Simulation summary

HISS gives B19 TiNi (Pmma) a wavenumber of the lowest-lying optical phonon at the Brillouin zone centre (negative if imaginary) of 97.53 1/cm.
HSE06 predicts that Ca₂AuPd (Fm3̄m, No. 225) has a wavenumber of the lowest-lying optical phonon at the Brillouin zone centre (negative if imaginary) of 48.84 1/cm.
PBEsol predicts that BaGa₃Al (I4mm, No. 107) has a wavenumber of the lowest-lying optical phonon at the Brillouin zone centre (negative if imaginary) of 63.33 1/cm, an ab-plane electron-phonon resistivity at 300 K of 17.97 μΩ cm, a phonon-induced electrical resistivity in the c direction at 300 K of 35.15 μΩ cm, a total EPC strength λ of 0.421 and a mean free path le of conduction electrons at 300 K of 8.880 nm.
r2SCAN gives Al3Ga2Sb2As3 (Cm) (+1% biaxial strain in the (001) plane) a wavenumber of the lowest-lying optical phonon at the Brillouin zone centre (negative if imaginary) of 57.76 1/cm.
PBEsol predicts that Ti3Zn2Ga (P4/mmm) has a wavenumber of the lowest-lying optical phonon at the Brillouin zone centre (negative if imaginary) of 107.8 1/cm, an ab-plane electron-phonon resistivity at 300 K of 19.95 μΩ cm, a phonon-induced electrical resistivity in the c direction at 300 K of 43.11 μΩ cm, a total EPC strength λ of 0.407 and a mean free path le of conduction electrons at 300 K of 4.652 nm.
MACE-MPA-0 (machine-learned potential) gives Y2Cu2Ga (Cmmm) a wavenumber of the lowest-lying optical phonon at the Brillouin zone centre (negative if imaginary) of 86.80 1/cm.
PBEsol predicts that InGa₃PSb₃ (P3m1, No. 156) (uniaxial strain ∥ [11̄00]: -2%) has a wavenumber of the lowest-lying optical phonon at the Brillouin zone centre (negative if imaginary) of 28.76 1/cm.
EAM (force field) predicts that WMo₂ (P1̄, No. 2) ((010) plane strained biaxially by -1.5%) has a wavenumber of the lowest-lying optical phonon at the Brillouin zone centre (negative if imaginary) of 120.7 1/cm.
HSE06 predicts that In2Se (P-3m1) has a wavenumber of the lowest-lying optical phonon at the Brillouin zone centre (negative if imaginary) of 76.38 1/cm.
PBEsol gives AgBiOSe (P4/nmm) (+3% biaxial strain in the (110) plane, other dimensions held) a wavenumber of the lowest-lying optical phonon at the Brillouin zone centre (negative if imaginary) of -31.44 1/cm.
PBEsol predicts that Sc₄Zr (I4/m, No. 87) has a wavenumber of the lowest-lying optical phonon at the Brillouin zone centre (negative if imaginary) of 121.2 1/cm, an ab-plane electron-phonon resistivity at 300 K of 70.34 μΩ cm, a phonon-induced electrical resistivity in the c direction at 300 K of 67.41 μΩ cm, a total EPC strength λ of 0.540 and a mean free path le of conduction electrons at 300 K of 2.323 nm.
HISS gives anti-CdI2-type dititanium monoxide (uniaxial strain ∥ [11̄00]: -2%) a wavenumber of the lowest-lying optical phonon at the Brillouin zone centre (negative if imaginary) of 197.7 1/cm.
HSE06 gives RbInMo₂O₈ (rubidium indium molybdate) (P3̄m1, No. 164) a wavenumber of the lowest-lying optical phonon at the Brillouin zone centre (negative if imaginary) of 33.99 1/cm.
r2SCAN predicts that hexagonal dilithium peroxide ([0001]–[112̄0] shear strain: +1.5%) has a wavenumber of the lowest-lying optical phonon at the Brillouin zone centre (negative if imaginary) of 135.5 1/cm, an orientationally averaged electronic relative permittivity εr,∞ of 2.878 and a directionally averaged long-wavelength refractive index of 1.697.
PBEsol predicts that CaSi₂ (calcium disilicide) (P6/mmm, No. 191) (lattice fixed to that of BaSi₂) has a wavenumber of the lowest-lying optical phonon at the Brillouin zone centre (negative if imaginary) of -174.7 1/cm.
HSEsol gives Sr2YFeO6 (Fm-3m) (remark: not the ground state) a wavenumber of the lowest-lying optical phonon at the Brillouin zone centre (negative if imaginary) of -126.0 1/cm.
rVV10 gives HfMoS₃Te (P3m1, No. 156) (at 2 GPa) a wavenumber of the lowest-lying optical phonon at the Brillouin zone centre (negative if imaginary) of 25.81 1/cm.
r2SCAN predicts that Cs3K2AuSb2 (R-3m) has a wavenumber of the lowest-lying optical phonon at the Brillouin zone centre (negative if imaginary) of 35.13 1/cm, an orientationally averaged electronic relative permittivity εr,∞ of 6.250 and a directionally averaged long-wavelength refractive index of 2.500.
HSE06 gives TaNbC (Fmmm, No. 69) a wavenumber of the lowest-lying optical phonon at the Brillouin zone centre (negative if imaginary) of 130.0 1/cm.
PBEsol gives Ca₃Al₂O₆ (C3A) (I4/mmm, No. 139) a wavenumber of the lowest-lying optical phonon at the Brillouin zone centre (negative if imaginary) of 124.5 1/cm, an orientationally averaged electronic relative permittivity εr,∞ of 3.687, a directionally averaged long-wavelength refractive index of 1.920 and an optical anisotropy Δn (ne − no) of 0.031. Experiment gives Ca3Al2O6 (cubic, Pa-3) a refractive index of 1.71 (clinker mineral).
HSE06 gives ScZnNiIn (F4̄3m, No. 216) a wavenumber of the lowest-lying optical phonon at the Brillouin zone centre (negative if imaginary) of 102.0 1/cm.
rev-vdW-DF2 predicts that InN (indium(III) nitride) ([11̄00]–[0001] shear strain: +3%) has a wavenumber of the lowest-lying optical phonon at the Brillouin zone centre (negative if imaginary) of 79.11 1/cm.
PBEsol predicts that BeLiVO₄ (I4̄, No. 82) has a wavenumber of the lowest-lying optical phonon at the Brillouin zone centre (negative if imaginary) of 216.5 1/cm, an orientationally averaged electronic relative permittivity εr,∞ of 3.546, a directionally averaged long-wavelength refractive index of 1.883 and an optical anisotropy Δn (ne − no) of -0.017.
PBEsol gives Sr₄ZnCdBi₄ (Cm, No. 8) (+3.6% biaxial strain in (001), no Poisson relaxation) a wavenumber of the lowest-lying optical phonon at the Brillouin zone centre (negative if imaginary) of 39.20 1/cm.
r2SCAN gives Mg₃Mn₃Se₄Te₂ (P3m1, No. 156) ((0001) plane strained biaxially by +3%) (remark: not the ground state) a wavenumber of the lowest-lying optical phonon at the Brillouin zone centre (negative if imaginary) of 25.65 1/cm.
PBEsol predicts that Sr₂Cd₄AlInSi₂ (C2, No. 5) (at 1 GPa) has a wavenumber of the lowest-lying optical phonon at the Brillouin zone centre (negative if imaginary) of 49.65 1/cm.
PBEsol predicts that Ag₃TiF₇ (R3m, No. 160) (uniaxial strain ∥ [112̄0]: +2%) has a wavenumber of the lowest-lying optical phonon at the Brillouin zone centre (negative if imaginary) of 37.56 1/cm, an orientationally averaged electronic relative permittivity εr,∞ of 3.961 and a directionally averaged long-wavelength refractive index of 1.990.
r2SCAN gives In₄AlAsBi₄ (R3m, No. 160) a wavenumber of the lowest-lying optical phonon at the Brillouin zone centre (negative if imaginary) of 20.56 1/cm, a lattice thermal conductivity (κxx + κyy + κzz)/3 at 300 K of 4.341 W/(m K), a phonon thermal conductivity κph in the plane normal to c at 300 K of 4.804 W/(m K) and an isotopically pure lattice thermal conductivity κ_pure at 300 K, averaged over x, y and z of 4.343 W/(m K).
HSE06 predicts that Y₂CuAg (Amm2, No. 38) has a wavenumber of the lowest-lying optical phonon at the Brillouin zone centre (negative if imaginary) of 94.43 1/cm.
HSE12s predicts that L12 NiPt₃ (Pm3̄m, No. 221) (remark: doubtful) has a wavenumber of the lowest-lying optical phonon at the Brillouin zone centre (negative if imaginary) of 118.3 1/cm.
PBEsol predicts that Mg2CdSc6Hg3 (Cmmm) (on the lattice of Mg2CdSc6Zn3) has a wavenumber of the lowest-lying optical phonon at the Brillouin zone centre (negative if imaginary) of 48.88 1/cm.
HSE06 gives C49 titanium disilicide (Cmcm, No. 63) a wavenumber of the lowest-lying optical phonon at the Brillouin zone centre (negative if imaginary) of 199.0 1/cm.